Calculated properties

O9 Y1 Zr4 (P1, triclinic), at 7.5 GPa | DFT-HSE06 | density of states within about 0.4 eV of the Fermi level: 0.174 states/eV per atom
Pd8 Zr1 (I4/mmm, tetragonal) | DFT-HSE06 | density of states within about 0.4 eV of the Fermi level: 0.612 states/eV per atom
N1 P1 Sc2 (P4/mmm, tetragonal) | DFT-HSE06 | density of states within about 0.4 eV of the Fermi level: 0.041 states/eV per atom | highest zone-centre vibration of the computed cell: 465.6 cm⁻¹
Hf3TiGa4Sb4 (I4mm) | OFR2 | density of states within about 0.4 eV of the Fermi level: 0.723 states/eV per atom | energy of mixing from TiGaSb and HfGaSb in the P4/nmm structure: 7.140 meV/atom
Pd1 Te2 (P-3m1, trigonal) | DFT (LDA) | density of states within about 0.4 eV of the Fermi level: 0.450 states/eV per atom
Ag2 Ge1 La2 Mg2 Si3 (C2, monoclinic) | DFT-r2SCAN | density of states within about 0.4 eV of the Fermi level: 0.377 states/eV per atom | highest zone-centre vibration of the computed cell: 410.7 cm⁻¹ | energy of mixing from MgLaAgSi2 and MgLaAgGe2 in the I-4m2 structure: 0.983 meV/atom
B2 Ga1 N2 P1 (P3m1, trigonal) | LAK | density of states within about 0.4 eV of the Fermi level: 0.089 states/eV per atom
Cu6TeSe6 (R-3m) | DFT-PBEsol | density of states within about 0.4 eV of the Fermi level: 0.407 states/eV per atom
Fe1 Mn1 Ru4 Ta2 (I4/mmm, tetragonal) | DFT-r2SCAN | density of states within about 0.4 eV of the Fermi level: 0.505 states/eV per atom | spin polarisation near the Fermi level: 32.63 % | shear modulus (Hill average): 115.5 GPa | Young's modulus (Hill average): 299.0 GPa | highest zone-centre vibration of the computed cell: 269.4 cm⁻¹ | largest spin moment on one atom: 3.795 μB
Sr3MgO (Pm-3m) | vdW-DF | density of states within about 0.4 eV of the Fermi level: 0.683 states/eV per atom | highest zone-centre vibration of the computed cell: 195.9 cm⁻¹
Au1 Sn1 Zr6 (Pm-3, cubic) | DFT-HSE06 | density of states within about 0.4 eV of the Fermi level: 0.609 states/eV per atom
Au1 Ta1 (Pm-3m, cubic), (1+1) SL | DFT (LDA) | density of states within about 0.4 eV of the Fermi level: 1.178 states/eV per atom
C3 Hf1 N3 Nb5 (P3m1, trigonal) | r²SCAN-L | density of states within about 0.4 eV of the Fermi level: 0.334 states/eV per atom
Ca1 Mg1 O6 Sc1 W1 (Cm, monoclinic) | BEEF-vdW | density of states within about 0.4 eV of the Fermi level: 0.478 states/eV per atom | energy of mixing from Ca2ScWO6 and Mg2ScWO6 in the C2/m structure: 16.53 meV/atom
In7N3As3Sb (Imm2), -0.8% uniaxial strain along [001] | DFT-HSE06 | density of states within about 0.4 eV of the Fermi level: 0.086 states/eV per atom | energy relative to the unstrained cell: 0.290 meV/atom | uniaxial stress, positive in tension: -0.313 GPa
B6 Ge1 (R-3m, rhombohedral) | SCAN | density of states within about 0.4 eV of the Fermi level: 0.113 states/eV per atom
Ga5 In1 Ir4 Pd2 (I4/mmm, tetragonal) | DFT-HSE06 | density of states within about 0.4 eV of the Fermi level: 0.200 states/eV per atom | energy of mixing from Ir2PdGa3 and Ir2PdIn3 in the P4/mmm structure: 32.33 meV/atom
Ag4 Pd1 Pt4 (I4/mmm, tetragonal) | DFT (LDA) | density of states within about 0.4 eV of the Fermi level: 0.815 states/eV per atom
Co1 Fe3 Ni1 (Cmcm, orthorhombic) | PBEsol+SOC | density of states within about 0.4 eV of the Fermi level: 1.138 states/eV per atom | largest spin moment on one atom: 2.521 μB | largest orbital moment on one atom, in size: 0.058 μB
C6 Hf1 Nb2 Ta3 (P3m1, trigonal) | DFT-PBEsol | density of states within about 0.4 eV of the Fermi level: 0.308 states/eV per atom | shear modulus (Hill average): 225.1 GPa | Young's modulus (Hill average): 547.0 GPa | elastic constant C11: 605.3 GPa | elastic constant C12: 157.9 GPa | elastic constant C13: 195.9 GPa
Eu2NiPdZn2Al4 (Amm2) | DFT-HSE06 | density of states within about 0.4 eV of the Fermi level: 0.497 states/eV per atom | spin polarisation near the Fermi level: 2.30 % | highest zone-centre vibration of the computed cell: 311.7 cm⁻¹ | largest spin moment on one atom: 6.957 μB | energy of mixing from EuNiZnAl2 and EuPdZnAl2 in the I4mm structure: -1.626 meV/atom
Cu2 Mg3 Ni1 Y6 (Cmmm, orthorhombic), +1% biaxial strain in (010), no Poisson relaxation | DFT-HSE06 | density of states within about 0.4 eV of the Fermi level: 0.563 states/eV per atom
ordered GaSb0.75As0.25 (Cm, monoclinic) | r²SCAN+D3(BJ)-ATM | density of states within about 0.4 eV of the Fermi level: 0.031 states/eV per atom | energy of mixing from GaAs and GaSb in the P63mc structure: 26.68 meV/atom
ScHfIr2 (C2/m) | DFT-PBEsol | density of states within about 0.4 eV of the Fermi level: 0.525 states/eV per atom